Y2Rh6P in Fm-3m, #225 by r2SCAN meta-GGA → L* 81, color coordinate a* -3, CIE 1976 b* coordinate 10, CIE 1976 a,b chroma 11
SrFeZr2N4 in Cmcm, #63 by r2SCAN meta-GGA → elastic stiffness constant C44 83.5 GPa, elastic stiffness constant C55 96.3 GPa, elastic stiffness constant C66 105 GPa